DFT results

According to PBEsol, a neutral vacant Cl site (site 1 of 2) in CsScTl₂Cl₆ (R3, No. 146) (30-atom cell) has a mean outward NN displacement Δr around the defect of 0.519 Å and a maximum host-atom displacement of 1.512 Å.
According to r²SCAN, a neutral vacant S site (site 4 of 5) in Cd₄Hg₄S₅Te₃ (Pm, No. 6) (32-atom cell) has a mean outward NN displacement Δr around the defect of -0.004 Å and a maximum host-atom displacement of 1.248 Å.
At the r²SCAN level, a neutral vacant N site in Li₄ZnN₂ (R-3m, No. 166) (28-atom cell) shows a mean outward NN displacement Δr around the defect of 0.147 Å and a maximum host-atom displacement of 0.328 Å.
According to HSE06, neutral Pb on the Mg site in Cs₂MgPb (Cmcm, No. 63) (32-atom cell) has a mean outward NN displacement Δr around the defect of 0.069 Å and a maximum host-atom displacement of 0.178 Å.
At the r²SCAN level, neutral Y on the Al site (11-fold site) in YRhAl₅ (P4/mmm, No. 123) (56-atom cell) shows a mean outward NN displacement Δr around the defect of 0.112 Å and a maximum host-atom displacement of 0.157 Å.
At the r²SCAN level, neutral Ti on the Mo site in Ti₅MoCu₂ (I4/mmm, No. 139) (32-atom cell) (remark: doubtful: the result may have an error that comes from the set-up or the analysis) shows a mean outward NN displacement Δr around the defect of 0.033 Å.
At the r²SCAN level, neutral Ti on the Cu site in HfTiCo₂Cu₂Al₂ (P-4m2, No. 115) (32-atom cell) shows a mean outward NN displacement Δr around the defect of 0.016 Å and a maximum host-atom displacement of 0.067 Å.
At the r²SCAN level, a neutral vacant Br site (site 1 of 3) in AgPbBr₃ (Pm, No. 6) (35-atom cell) shows a mean outward NN displacement Δr around the defect of 0.886 Å and a maximum host-atom displacement of 0.887 Å.